Calculated properties

At the r2SCAN+rVV10 level, the reaction Mo(CO)6 → Mo(CO)5* + CO* at a full inhibitor layer of pyrrole (bound by pyrrole → C4H4N* + ½ H2; 4.7 per nm²), less one molecule per cell, on bare W(110) slab (surface cell area 1.48 nm²) (remark: not checked against measurements) shows an energy of the adsorbed products relative to the separated reactants of -1.81 eV.
According to RPBE//rev-vdW-DF2, NH₂* → NH* + H* on Ir(111) at a NH precoverage of 5.8 nm⁻² (supercell area of 1.03 nm²) (remark: not checked against measurements) has a reaction energy with each species adsorbed separately of 0.13 eV.
According to optB88-vdW//rev-vdW-DF2, the reaction CH3C(CH2)CHC(CH3)CH2O* → dmpd* + O* on Ru(10-11) (dmpd: 2,4-dimethylpentadienyl) (remark: not checked against measurements) has a reaction energy with each species adsorbed separately of -1.13 eV.
At the r2SCAN+rVV10 level, the reaction MoCp2H2 → C10H11Mo* + H* (by C-H scission; MoCp2H2 = bis(cyclopentadienyl)dihydridomolybdenum) at a full inhibitor layer of acetylacetone (enol) (bound by Hacac → C5H7O2* + ½ H2; 3.3 per nm²) on bare Mo(110) slab (surface cell area 1.54 nm²) (remark: not checked against measurements; a product has no bond to the surface, and might desorb) shows an energy of the adsorbed products relative to the separated reactants of 1.36 eV.
At the HSE06-D3(BJ)//r2SCAN+rVV10 level, the reaction O-H* + MgCp2 → O-Mg(C5H5)* + CpH (first ligand exchange) on Si(100)-(2×1):OH,H (1 OH + 1 H per dimer, all OH on one side of the row) (cell area 1.18 nm²) (remark: not checked against measurements) shows a reaction energy from separated reactants to separated products of -0.85 eV, a reaction energy from isolated reactants to adsorbed products (before desorption) of -0.97 eV and a desorption energy of the gas-phase product of 0.12 eV.
At the optB88-vdW//rev-vdW-DF2 level, the Rh(CH₂CHCH₂)(CO)₂ + O → Rh(CH₂CHCH₂)(CO) + CO₂ reaction with all species adsorbed on Rh(211) (remark: this method puts whole depositions too far uphill) shows a reaction energy with each species adsorbed separately of 0.32 eV.
At the optB88-vdW//rev-vdW-DF2 level, SiCl₄(ads) → SiCl₃(ads) + Cl(ads) on C54-TiSi₂(131) (Si/Ti termination, a < b < c) (remark: not checked against measurements) shows a reaction energy with each species adsorbed separately of -2.50 eV.
At the optB88-vdW//r2SCAN+rVV10 level, the reaction O-H* + MoCl5 → O-MoCl4* + HCl at a full inhibitor layer of trimethoxy(propyl)silane (bound by Si(nPr)(OMe)3 + H* → SiC5H13O2* + CH4O; 2.8 per nm²) on non-crystalline SiO₂ with 4.1 surface OH groups per square nanometer (surface cell area 1.45 nm²) (remark: not checked against measurements; one patch of a glass that a learned potential made; the slab has a lower form) shows a reaction energy from the separated reactants to the separated products of 1.50 eV.
At the optB88-vdW//rev-vdW-DF2 level, the reaction Rh(CH3CH(CH2)CH3)Cl2* → Rh(CH3C(CH2)CH3)Cl2* + H* on Al/Rh-terminated RhAl(110) (remark: this method puts whole depositions too far uphill) shows a reaction energy with each species adsorbed separately of -0.30 eV.
According to r2SCAN+rVV10//rev-vdW-DF2, the reaction Ni(acac)* + H* → Ni* + Hacac* on Ni/Si-terminated NiSi(111) (Hacac: acetylacetone (enol), acac: acetylacetonate) (remark: this method puts whole depositions too far uphill) has a reaction energy with each species adsorbed separately of 0.78 eV.
According to rev-vdW-DF2, the CH₃CHCH + O → CH₃CHC + OH reaction with all species adsorbed on Co(0001) (remark: not checked against measurements) has a reaction energy with each species adsorbed separately of 0.00 eV.
At the rev-vdW-DF2//r2SCAN+rVV10 level, the reaction HfCl3* → HfCl2* + Cl* (further dissociation; following HfCl4 → HfCl3* + Cl*; the grafted Hf is bonded to two O of the surface) on clean (1̄11) facet of monoclinic HfO₂ (1.31 nm² supercell) (remark: not checked against measurements; the initial surface has a lower form) shows a reaction energy (negative = exothermic) of 0.39 eV and a ΔE to the best-site product found of 0.27 eV.
At the PBE0-D3(BJ) on r2SCAN+rVV10 geometries level, the reaction Si-N + H2O → Si-OH + H-N of one molecule with one Si-N bond in hydrogenated amorphous SiCN with 39 atomic percent hydrogen (simulated as Si₃₆N₂₂C₂₈H₅₄) (attack at Si bearing 1 N and 3 C, one 1.77 Å bond chosen as representative, leaving N attached to 3 Si with its other bonds 113° and 119° from it) (remark: the same calculation in r2SCAN+rVV10 missed its lab check on reaction energies; the glass is a bond-switching model) shows a net reaction energy E_rxn (reference: molecule in vacuum and empty glass matrix, negative values favorable) of 0.45 eV.
At the rev-vdW-DF2//r2SCAN+rVV10 level, the reaction MoF6 → MoF5* + F* on non-crystalline TiO₂ with 4.1 surface OH groups per square nanometer (surface cell area 1.46 nm²) (remark: not checked against measurements; one patch of a glass that a learned potential made) shows a reaction energy from the separated reactants to the adsorbed products, with the surface annealed of -1.00 eV.
At the r2SCAN+rVV10 level, the reaction MoCl5 → MoCl4* + Cl* at a full inhibitor layer of iodoethane (bound by EtI + H* → C2H5* + HI; 4.5 per nm²), less one molecule per cell, on non-crystalline Al₂O₃ with 7.2 surface OH groups per square nanometer (surface cell area 1.11 nm²) (remark: not checked against measurements; a product has no bond to the surface, and might desorb; a surface atom is drawn up, over an unknown barrier; one patch of a glass that a learned potential made; other bonds change too; the slab has a lower form) shows an energy of the adsorbed products relative to the separated reactants of -1.97 eV.
According to optB88-vdW//r2SCAN+rVV10, the reaction HfCp(NMe2)3 → Hf(C5H5)(NMe2)2* + NMe2* (HfCp(NMe2)3 = (cyclopentadienyl)tris(dimethylamido)hafnium) at a full inhibitor layer of methanesulfonic acid (bound by MeSO3H → CH3SO3* + ½ H2; 5.4 per nm²) on bare Cu(111) (1.48 nm² cell) (remark: not checked against measurements; a surface atom is drawn up, over an unknown barrier; includes a rearrangement of the surface; the inhibitors move aside, over an unknown barrier; the reference layer relaxed to a lower form) has an energy of the adsorbed products relative to the separated reactants of -0.11 eV.
At the r2SCAN on r2SCAN+rVV10 geometries level, the reaction Zn-O + HF → Zn-F + H-O of one molecule with one Zn-O bond in amorphous-phase InGaZnO₄ (lowest obtained in a survey of bonds of the same type) (remark: the same calculation in r2SCAN+rVV10 missed its lab check on reaction energies; a learned potential made the glass; the search is unsure in glasses with a metal; includes a lasting rearrangement of the glass) shows a net reaction energy E_rxn (reference: molecule in vacuum and empty glass matrix, negative values favorable) of -1.18 eV.
According to PBE0-D3(BJ) on r2SCAN+rVV10 geometries, the reaction Si-CH3 + H2O → Si-OH + CH4 of one molecule with one Si-CH3 bond in porous carbon-doped oxide (SiCOH) with a methyl-to-silicon ratio of 2:3 (Si₂₇C₁₈O₄₅H₅₄ supercell) (one representative site, d(Si–C) = 1.84 Å, attacked Si bound to 3 O + 1 C, leaving C to 3 H + 1 Si, ∠Si–C–X = 110°, 111°, 111°) (remark: the same calculation in r2SCAN+rVV10 missed its lab check on reaction energies; the glass is a bond-switching model) has a ΔEr (free gas + empty glass → reacted glass + free gaseous byproduct, < 0 if favorable) of -1.02 eV.
At the RPBE//r2SCAN+rVV10 level, the etch step (*N)2SiF2 + HCl(g) → (*N)SiClF2 + *NH (HCl breaking the Si-N back bond; once the site has reacted with 1 HF) on amorphous Si3N4 with 4.3 NH2 and 4.3 NH per nm² (at the Si that starts bonded to F at 1.59, F at 1.61, N at 1.73 and N at 1.75 Å, whose 1.73 Å bond breaks, 1.16 nm² cell) (remark: not checked against measurements; its edge-sharing tetrahedra may be unusually reactive; one patch of a glass that a learned potential made; one site of one small amorphous model; the surface is metastable, as it has a lower form) shows a ΔE_rxn from isolated reactants to product of 1.44 eV.
At the optB88-vdW//rev-vdW-DF2 level, CH₃CHNCH₃(ads) → CH₃CNCH₃(ads) + H(ads) on Si-terminated IrSi(011) (axes b < a < c) (remark: not checked against measurements) shows a reaction energy with each species adsorbed separately of -0.25 eV.
According to r2SCAN+rVV10//rev-vdW-DF2, the reaction Ti(cyclo[CCHCHCHCH])* → Ti* + cyclo[CCHCHCHCH]* on Al-terminated Al3Ti(110) (remark: this method puts whole depositions too far uphill) has a reaction energy with each species adsorbed separately of 1.96 eV.
At the r2SCAN+rVV10 level, the reaction Ge-O + HF → Ge-F + H-O of one molecule with one Ge-O bond in amorphous-phase GeO₂ (one representative site, d(Ge–O) = 1.75 Å, ∠Ge–O–Ge = 132°, attacked Ge bound to 4 O, leaving O to 2 Ge) (remark: this method missed its lab check on reaction energies; a learned potential made the glass; the attacked bond doesn't fully break) shows a net reaction energy E_rxn (reference: molecule in vacuum and empty glass matrix, negative values favorable) of -0.27 eV.
At the RPBE//rev-vdW-DF2 level, the bond scission of adsorbed CHCN that gives CH* and CN* on the Si-terminated (111) surface of CoSi₂ (remark: not checked against measurements) shows a reaction energy with each species adsorbed separately of 0.99 eV.
According to RPBE//rev-vdW-DF2, *CH₂CH → *C₂H₂ + *H on the Al/Ni-terminated NiAl(110) facet (remark: not checked against measurements) has a reaction energy with each species adsorbed separately of -0.27 eV.
According to RPBE//rev-vdW-DF2, the reaction SiHCl* → SiCl* + H* on Si-terminated TaSi2(10-12) (remark: not checked against measurements) has a reaction energy with each species adsorbed separately of -0.27 eV.
At the optB88-vdW//rev-vdW-DF2 level, the reaction SiI2N(C(CH3)(NCH(CH3)2))(CH(CH3)2)* → iPr-amd* + SiI2* on Ni-terminated δ-Ni2Si(100) (axes b < a < c) (iPr-amd: N,N'-diisopropylacetamidinate) (remark: not checked against measurements; a bond is so stretched that an adsorbate may be little more than its pieces) shows a reaction energy with each species adsorbed separately of -0.73 eV.
At the r2SCAN+rVV10 level, the reaction Si-N + H2S → Si-SH + H-N of one molecule with one Si-N bond in hydrogenated amorphous silicon nitride (SiN:H) with 20% H (modelled as Si44N62H26) (at one 1.79 Å bond picked for a low transition state, for a low product and as typical, with the attacked Si bonded to 1 H and 3 N, and the leaving N to 1 H and 2 Si at angles of 109° and 136° to the bond) (remark: this method missed its lab check on reaction energies; the glass is a bond-switching model; includes a lasting rearrangement of the glass) shows a net reaction energy E_rxn (reference: molecule in vacuum and empty glass matrix, negative values favorable) of -1.08 eV.
At the ωB97M-V//r2SCAN+rVV10 level, the reaction Zn (adatom) + Ga (top layer) → Zn (top layer) + Ga (adatom) (an adatom's exchange into the top layer) on clean GaP (110) (1.25 nm² supercell) (remark: not checked against measurements) shows a reaction energy (negative = exothermic) of 0.11 eV and a ΔE to the best-site product found of -0.23 eV.
According to RPBE//rev-vdW-DF2, the C₂H₄ + O → CH₂CH + OH reaction with all species adsorbed on Pt(111) (remark: not checked against measurements) has a reaction energy with each species adsorbed separately of 0.10 eV.
At the r2SCAN+rVV10//rev-vdW-DF2 level, the reaction star-C4* → CCC* + C* on Si-terminated tetragonal MoSi2(112) (star-C4: three bare carbon atoms around a fourth) (remark: not checked against measurements; the surface itself rearranges) shows a reaction energy with each species adsorbed separately of -0.38 eV.